{"formula": "Ti₄CoCu", "sg": "#123", "case": "under biaxial strain of +0.5% in the (110) plane", "xc": "SCAN+rVV10", "net moment [μB/atom]": 0.1}
{"formula": "Mn₂NiO₈", "sg": "#147", "case": "UUD spin structure", "xc": "PBEsol+SOC", "net moment [μB/atom]": 0.1}
{"formula": "magnetite (iron(II,III) oxide)", "sg": "#227", "case": "uniaxial strain ε = -1% along [110]", "xc": "MS-PBEl", "net moment [μB/atom]": 0.6, "observed": "unstrained Fe3O4 (Fd-3m): saturation moment per atom 0.6 μB (0 K)"}
{"formula": "Fe7Ge", "sg": "I4/mmm", "xc": "GGA-PBEsol", "net moment [μB/atom]": 1.9}
{"formula": "Rb₃MnCl₅", "sg": "#140", "case": "constrained to the Cs₃MnCl₅ lattice", "xc": "r2SCAN+rVV10", "net moment [μB/atom]": 0.6}
{"formula": "HoSH", "sg": "#187", "xc": "v2-sregTM", "net moment [μB/atom]": 1.3}
{"formula": "Co₈Fe₄SnSi₃", "sg": "#221", "xc": "r2SCAN-L", "net moment [μB/atom]": 1.4}
{"formula": "VPt₃Se₆Te₂", "sg": "#156", "case": "uniaxial strain ε = +2% along [112̄0]", "xc": "sX-LDA", "net moment [μB/atom]": 0.1}